Computed values

Zr2S2TeSe, sheet / DFT-HSE06 / calculated band gap 0.63 eV